Computed values

OH-terminated amorphous HfO₂ (6.7 OH nm⁻²), C atom (in a molecule with no bond to the surface; bonded to O and Mo; one of 6 alike) of intact adsorbed Mo(CO)6, coverage 0.84 per nm²
functional: HSE06 ΔSCF on r²SCAN+rVV10 geometries
remark: its lab check passed, but had no case like this; one small patch, and a learned potential made the glass; less sure, as electrons probably drifted into a level that the hole pulls down
C 1s core-level binding energy (CLBE, from the surface's pre-adsorption vacuum level, aligned to one measured peak): 292.95 eV